Calculated properties

Formula, Space group, Case, Method, Remark, Result
VCsOBrCl3, "P1, #1", -, HSE06, -, computed VBM–CBM gap 2.19 eV
Sr2GeI6, "R-3m, #166", -, HSE06+D3(BJ), without LO-TO splitting, highest phonon wavenumber at q = 0 (without LO–TO splitting) 178 cm-1
Rh2Mg, "Fd-3m, #227", -, PBEsol, -, atomic volume 15.6 Å^3/atom
Ge4SSeTe2, "R-3m, #166", -, PET-MAD-S 1.6 (machine-learned potential), -, atomic volume 23.9 Å^3/atom
MoW3S4O4, "Pm, #6", [100] axis strained uniaxially by -1%, HISS, -, "computed direct gap E_g,dir 1.958 eV"
Co3Mg2As, "R-3m, #166", -, SevenNet-0 (machine-learned potential), -, lowest Γ-point phonon frequency excluding acoustic modes (imaginary reported as negative) 100.9 cm-1
LuAuO2, R-3m, -, MACE-MPA-0 (machine-learned potential), -, single-crystal elastic constant C44 21.39 GPa; Poisson's ratio from the Hill-averaged bulk and shear moduli 0.357
Au2PdW3Hf6, "Cmmm, #65", -, PBEsol, -, E_form -0.31 eV atom⁻¹
Au2Ag2CaSrSi4, "C222, #21", -, MACE-MPA-0 (machine-learned potential), -, G_H 34.33 GPa; VRH-averaged elastic modulus E 90.11 GPa; Poisson's ratio from the Hill-averaged bulk and shear moduli 0.312; longitudinal acoustic velocity (polycrystalline average) 4.218 km s⁻¹; shear sound speed (polycrystalline) 2.203 km s⁻¹; θ_D from the mean sound velocity 270.6 K
CaSrBa2O4, "P2/m, #10", -, PBEsol, without LO-TO splitting, highest phonon wavenumber at q = 0 (without LO–TO splitting) 429 cm-1
Ca2GeSe3, P-3m1, on the lattice of Ca2SnSe3, DSH, -, "computed direct gap E_g,dir 2.405 eV"
NbTaAl6, P4/mmm, -, PBEsol+SOC, -, computed VBM–CBM gap 0.00 eV
ZrY2As3, "I4/mmm, #139", -, HISS, -, N(E) within ~0.2 eV of E_F 0.237 states/eV per atom; G_H 68.36 GPa; VRH-averaged elastic modulus E 166.8 GPa; single-crystal elastic constant C11 183.4 GPa; single-crystal elastic constant C12 84.73 GPa; single-crystal elastic constant C13 28.77 GPa
TiWCN, Pmn21, -, PBEsol, -, atomic volume 10.0 Å^3/atom
CaMnSe2, "R-3m, #166", -, LDA, not the ground state, E_form -1.16 eV atom⁻¹
Al6AsN5, "P31m, #157", -, HSE06, -, computed VBM–CBM gap 3.97 eV